Task: estimate the r²SCAN molecular dynamics result for the recoil ejection of GeCl from the surface of initially bare Ge(100), with buckled dimers (p(2×2)), then modified (added Cl: 6.3 per nm²) (kick along the outward normal to the group GeCl as a whole, which has 3 Ge-Ge bonds to the surface and whose Ge lies 2.03 Å below the highest atom, 1.28 nm² cell at 0 K, one trajectory after a recoil of 6.591 eV).
Answer: instantaneous restoring force experienced by the GeCl moiety at time 166.52 fs 0.70 eV/Å and instantaneous restoring force experienced by the GeCl moiety at time 202.25 fs 0.31 eV/Å